Co4Pd3 (Immm), (100) surface, 5.2 Å film / DFT-PBEsol / mean distance to the nearest neighbour: 2.446 Å / distance between the film's outermost nuclei: 4.220 Å / shortest distance between two atoms: 2.359 Å
Cd5Se3Te2 (I-4m2), (100) surface, 4.4 Å film / DFT-HSE06 / mean distance to the nearest neighbour: 2.620 Å / distance between the film's outermost nuclei: 2.935 Å / shortest distance between two atoms: 2.571 Å